Calculated properties

Experiment gives MnO2 (P42/mnm) a formation enthalpy of -520.3 kJ/mol (pyrolusite, 298 K). Calculations on β-manganese dioxide with r2SCAN+U yield a ΔHf of -1.84 eV per atom.
Calculations on La2Cu3Si5 (P4mm) with PBEsol yield a ΔHf of -0.55 eV per atom.
Calculations on ganomalite-type Pb3Ca2Si3O11 with r2SCAN+rVV10 yield a ΔHf of -2.67 eV per atom.
Calculations on Mo2NbLa2TlO12 (P4/nbm, tetragonal) with r2SCAN yield a ΔHf of -2.73 eV per atom.
With r2SCAN, we obtain for RhTe2 (rhodium ditelluride) (Pnma, orthorhombic) a ΔHf of -0.44 eV per atom.
Calculations on Ga2CoLi (Fm-3m, cubic) with r2SCAN+rVV10 yield a ΔHf of -0.23 eV per atom.
Experimentally, MoO3 (orthorhombic MoO3 type, Pnma) has a formation enthalpy of -180.3 kcal/mol (298 K). Calculations on MoO3 (Pbcm) with r2SCAN+U yield a ΔHf of -1.90 eV per atom.
Calculations on ZnGeSb2 (P-42c, tetragonal) with r2SCAN+rVV10 yield a ΔHf of -0.02 eV per atom.